First-principles data

Compound  Space group  Case  measured  Functional  Remark  Result
magnesium oxide  Fm-3m, no. 225  -  formation enthalpy -601.7 kJ/mol (periclase, 298 K, coarse crystals)  r²SCAN+rVV10  doubtful: it includes the strain energy of another functional's geometry  heat of formation -3.09 eV/atom
Ta2NbWMo2  Cmm2  Hf substituting for Nb, 1 in 4  -  DFT (r2SCAN)  -  density of electronic states g(E) within roughly 0.4 eV on either side of the Fermi level 0.730 states/eV per atom
ZnCdMg2O4  R3m, no. 160  copper at the cadmium position, 1 in 4  -  DFT-PBE  -  calculated maximum bandgap in the neighbourhood of the Fermi energy 0.663 eV; calculated energy of the lowest unoccupied state relative to the highest occupied state 0.663 eV
Al3Zr10Sb3  P-62m, no. 189  gallium at the aluminum position, 1 in 6  -  DFT-PBE  -  density of electronic states g(E) within roughly 0.4 eV on either side of the Fermi level 0.660 states/eV per atom